First-principles data

According to PBEsol, a (101) slab of LaMn$_2$Ge$_2$ [No. 139] (t$_{film}$ = 3.8 Å) has a mean nearest-neighbour distance of 2.530 angstrom, a vertical distance between the film's topmost and bottommost nuclei of 2.878 angstrom and a minimum distance between any two atoms of 2.388 angstrom.